Computed values

[ωB97M-V/SMD//B3LYP-D4 with 12 explicit outer waters] aqueous half-reaction [MoOF2(OH)(H2O)2] + H⁺ + e⁻ ⇌ [MoF2(OH)2(H2O)2] (remark: the method's mean absolute error on like measurements is 0.19 V): standard redox potential (vs. SHE) = -0.18 V
[ωB97M-V/SMD//B3LYP-D4 with 12 explicit outer waters] aqueous-phase redox equilibrium [Ru(OH)3(H2O)3]⁺ + e⁻ ⇌ [Ru(OH)3(H2O)3]⁰ (remark: the method's mean absolute error on like measurements is 0.19 V): standard redox potential (vs. SHE) = 0.65 V
[PBE0-D3(BJ)/SMD//B3LYP-D4 with no outer waters] the aqueous half-reaction [SnCl4(OH)2]²⁻ + 2 H⁺ + 2 e⁻ ⇌ [SnCl4]²⁻ + 2 H2O (remark: the same calculation in ωB97M-V/SMD missed its lab check; the method's mean absolute error on like measurements is 0.38 V): standard redox potential (vs. SHE) = 0.36 V
[PBE0-D3(BJ)/SMD//B3LYP-D4 with 12 explicit outer waters] aqueous-phase redox equilibrium [MnCl2(H2O)4]⁺ + e⁻ ⇌ [MnCl2(H2O)4]⁰ (remark: the method's mean absolute error on like measurements is 0.19 V): standard redox potential (vs. SHE) = 1.62 V